First-principles data

Compound & Symmetry & Case & Method & Work function [eV] \\
\hline
tetragonal titanium iridium cobalt germanide (TiIrCoGe) & I-4m2 & (100) face, 5.8 Å thick layer & r2SCAN & 4.26 \\